PET-OMAD-S+D3(BJ) (machine-learned potential) run on Al₂Ga₂NP₃ [#6], substitutional cadmium on the aluminum site (site 1 of 4), 1 in 8 finished: substitution energy E_sub = 2.2 eV
r2SCAN meta-GGA run on AsPtSb [#198] (remark: doubtful: the gap is so narrow that the bands may be crossed or inverted) finished: calculated band gap = 0.1 eV
HISS run on Br₅K₂Sb(100) surface [#5], 11.8 Å film (remark: doubtful: it includes the strain energy of another functional's geometry) finished: surface energy per unit area = 0.1 J m⁻²
r2SCAN meta-GGA run on ordered Hf₀.₆Ti₀.₄S₂ [#12], 2D sheet, 1 layer (remark: doubtful: it includes the strain energy of another functional's geometry) finished: heat of formation = -1.7 eV per atom
DFT-LDA run on AgPd₅, (010) surface slab, about 12 Å thick, with Au for the outermost Pd finished: calculated band gap = 0.0 eV
r2SCAN meta-GGA run on AuBa₂Sr₆(111) surface [#225], 14.1 Å film finished: mean nearest-neighbor separation = 3.346 angstrom, vertical distance between the film's topmost and bottommost nuclei = 10.64 angstrom, minimum interatomic distance = 3.058 angstrom
r2SCAN meta-GGA run on Ir₃Mg₂Sb [#164] (remark: doubtful: the average over energy may be far from the value at the Fermi level itself, and can even change the other way) finished: density of states within about 0.2 eV of the Fermi energy = 0.454 states/eV per atom
mBEEF run on stannite Cu₂HgSiTe₄ [#121], substitutional bismuth on the mercury site, 1 in 5 finished: net spin magnetisation per cell = 0.946 Bohr magnetons, max. atomic spin moment ms = 0.201 Bohr magnetons